With r2SCAN+rVV10 with HSE06 band edges, we obtain for a film of gadolinium indate (10-10) (P63cm) on aluminum phosphide (100) (F-43m) (remark: 4f levels left out) a valence offset (film less substrate) of -1.94 eV and a conduction offset (film less substrate) of -0.660 eV. Calculations on F-43m SiGe(110) on Fm-3m CaF2(110) with r2SCAN+rVV10 with HSE06 band edges yield a valence offset (film less substrate) of 7.42 eV and a conduction offset (film less substrate) of -1.06 eV. With r2SCAN+rVV10 with HSE06 band edges, we obtain for Pnma Ca2Sn(001) on I-42m Ag2BaGeS4(110), fit 2 a valence offset (film less substrate) of 1.09 eV and a conduction offset (film less substrate) of -0.156 eV. With r2SCAN+rVV10 with HSE06 band edges, we obtain for a film of strontium pyroborate (001) (P21/c) on copper vanadium selenide (110) (P-43m) a valence offset (film less substrate) of -2.15 eV and a conduction offset (film less substrate) of 2.32 eV. With r2SCAN+rVV10 with HSE06 band edges, we obtain for P-3m1 La2O3(0001) on P4mm BaTiO3(100) a valence offset (film less substrate) of 0.185 eV and a conduction offset (film less substrate) of 2.17 eV. Calculations on a film of Ba3P4 (010) (Fdd2) on barium sulfide (100) (Fm-3m) with r2SCAN+rVV10 with HSE06 band edges yield a valence offset (film less substrate) of 1.75 eV and a conduction offset (film less substrate) of -0.247 eV. With r2SCAN+rVV10 with HSE06 band edges, we obtain for Pm-3m BaZrO3(110) on Cc Cu2SiS3(010) a valence offset (film less substrate) of -2.91 eV and a conduction offset (film less substrate) of -0.739 eV. Calculations on a film of carbon (100) (Fd-3m) on strontium metasilicate (11-1) (C2/c) with r2SCAN+rVV10 with HSE06 band edges yield a valence offset (film less substrate) of 1.77 eV and a conduction offset (film less substrate) of 0.617 eV. With r2SCAN+rVV10 with HSE06 band edges, we obtain for a film of CaCd2As2 (10-11) (P-3m1) on Mg3NF3 (100) (Pm-3m) a valence offset (film less substrate) of 2.75 eV and a conduction offset (film less substrate) of -1.83 eV. Experimentally, the interface of Ge with ZnSe has a valence band offset of 1.4 eV (in size, no intralayer) and a conduction band offset of 0.51 eV (ZnSe's edge is the higher, average of several measurements, amorphous and crystalline Ge, photoemission). Calculations on Fd-3m Ge(110) on F-43m ZnSe(110) with r2SCAN+rVV10 with HSE06 band edges yield a valence offset (film less substrate) of 1.55 eV and a conduction offset (film less substrate) of -0.120 eV. With r2SCAN+rVV10 with HSE06 band edges, we obtain for a film of Bi2GeTe4 (0001) (R-3m) on boron phosphide (110) (F-43m) a valence offset (film less substrate) of 0.364 eV and a conduction offset (film less substrate) of -1.24 eV. With r2SCAN+rVV10 with HSE06 band edges, we obtain for a film of arsenic telluride (001) (C2/m) on silicon nitride (10-10) (P63/m) a valence offset (film less substrate) of 1.95 eV and a conduction offset (film less substrate) of -3.17 eV. With r2SCAN+rVV10 with HSE06 band edges, we obtain for a film of sodium chloride (100) (Fm-3m) on sodium azide (01-12) (R-3m) a valence offset (film less substrate) of -1.18 eV and a conduction offset (film less substrate) of 0.265 eV. With r2SCAN+rVV10 with HSE06 band edges, we obtain for a film of KHgF3 (110) (Pm-3m) on lanthanum hafnate (110) (Fd-3m) a valence offset (film less substrate) of -0.559 eV and a conduction offset (film less substrate) of -4.30 eV. With r2SCAN+rVV10 with HSE06 band edges, we obtain for a film of cesium oxide (10-14) (R-3m) on Ga2AsP (112) (P-4m2) [zincblende (110)] a valence offset (film less substrate) of 0.404 eV and a conduction offset (film less substrate) of 0.912 eV. Calculations on a film of indium(III) selenide (10-10) (P61) on aluminum arsenide (110) (F-43m) with r2SCAN+rVV10 with HSE06 band edges yield a valence offset (film less substrate) of -0.549 eV and a conduction offset (film less substrate) of -0.664 eV.